Crystal	Space group	System	observed	Method	Remark	Result
Ga₆Se₃Te₂S	-	two-dimensional (2D) nanosheet	-	DFT-PBEsol	doubtful	electron affinity 3.86 eV
(110) ordered In₀.₅Al₀.₅N surface	I-42d	10.1 Å film	In0.5Al0.5N (alloy, wurtzite, P63mc): optical gap = 2.56 eV (film, sputtered on sapphire, degenerate n-type 10^20-10^21 cm-3, Burstein-Moss shifted)	PBE0@PBE	-	calculated minimum direct band gap 2.875 eV
TiCo₂Al	P4/mmm	Fe_Al, 12.5% Fe	-	DFT-PBE	-	unit cell dimension a 4.110 Å; unit-cell parameter c 2.933 Å; mean dopant–neighbour distance over the 8 closest atoms 2.508 Å; change in cell volume per atom 0.013 %
Co₃Pd₂	-	(001)-oriented film, about 8 Å thick ({210} on the underlying cubic axes), with Ag for the outermost Pd	-	LDA (VWN)	-	density of states within about 0.2 eV of the Fermi energy 1.165 states/eV per atom; near-E_F spin polarization -70.02 %; largest atomic spin magnetic moment 1.819 Bohr magnetons
(010) HfTa₂C₃ surface	Immm	6.7 Å film	-	DFT-r2SCAN	-	mean distance to the closest neighbouring atom 2.187 Å; film thickness (nucleus to nucleus) 4.620 Å; minimum interatomic distance 2.089 Å
(11-20) ordered Sn₀.₅Ge₀.₅Se₀.₅Te₀.₅ surface	R3m	6.3 Å film	-	DFT-PBE	-	electron affinity 4.18 eV
(100) MnFeGe₂ surface	P2₁	13.9 Å film	-	DFT-PBE	doubtful: it includes the strain energy of another functional's geometry	surface energy σ 1.24 J/m2
In8P3NAs4	R3m	-	-	DFT-PBE	doubtful: it includes the strain energy of another functional's geometry	enthalpy of formation -0.13 eV atom⁻¹
wurtzite MgO	-	Va_Mg (q = 0), under +2.25% of biaxial strain in the (0001) plane, 36-atom cell	-	DFT-PBE	-	average outward breathing displacement of the defect's nearest neighbours 0.199 Å; greatest distance moved by any host atom 0.236 Å
(110) theta-Al₂O₃ surface	-	5.7 Å film	bulk Al2O3 (θ, C2/m): band gap = 7.4 eV	PBE+D3(BJ)	-	calculated band gap 3.88 eV
SnGeSi	C2/m	-	-	PET-OMat-S (machine-learned potential)	-	enthalpy of formation 0.08 eV atom⁻¹
perovskite KZnF₃	Pm-3m	Ga_Zn, 25% Ga	-	DFT (LDA)	doubtful	net spin magnetisation per cell 0.406 Bohr magnetons; largest atomic spin magnetic moment 0.314 Bohr magnetons